When C17H19IN2O (P-1) is calculated with r2SCAN+rVV10, the electron effective mass m* is 2.70 m₀.
When InSn2 (C2/m) is calculated with DFT (r2SCAN), the volume-normalised absorption cross-section of a small spherical particle in water over 400–700 nm is 3.9 μm²/μm³ and the volume-normalised absorption cross-section of a small spherical particle in water over 700–1350 nm is 1.3 μm²/μm³.
We ran DFT (r2SCAN) on triclinic Cl3NYb2 (No. 2) and found that its nitrogen site moment is 0.17 μB.
We ran DFT (r2SCAN) on monoclinic Ba3C4Ni (No. 12) and found that its atomic volume is 21.1 Å^3/atom.
When monoclinic ClCrO3Rb (No. 14) is calculated with DFT (r2SCAN), the E_f is -1.89 eV per atom.
When monoclinic PdTe2Ti (No. 14) is calculated with r2SCAN+rVV10, the atomic volume is 24.9 Å^3/atom.
When tetragonal GaIrY2 (No. 123) is calculated with DFT (r2SCAN), the Bader volume averaged over Y sites is 15.1 Å³, the Bader volume averaged over Ir sites is 30.1 Å³ and the Bader volume averaged over Ga sites is 24.4 Å³.
We ran hybrid DFT (HSE06) on II-Nb2Ni4O9 and found that its calculated energy gap is 3.91 eV.